Computed values

Crystal; Symmetry; Case; lab value; Method; Remark; Result
dimagnesium silicate (Mg2SiO4); Cmc2_1; Na-on-Si substitution, substitution level 1/6; undoped Mg2SiO4 (forsterite, Pnma): band gap = 8.4 eV (single crystal); HISS; doubtful; "theoretical maximum gap around the Fermi energy 4.493 eV; theoretical energy of the lowest unoccupied state relative to the highest occupied state 0.121 eV; net spin magnetization integrated over the cell 1 μ_B; highest spin magnetic moment among all atomic sites 0.761 μ_B"
SrNiSn3; I4mm; K substituting for Sr, 1 in 5; -; r²SCAN+SOC; doubtful: it includes the strain energy of another functional's geometry; substitutional energy 1.29 eV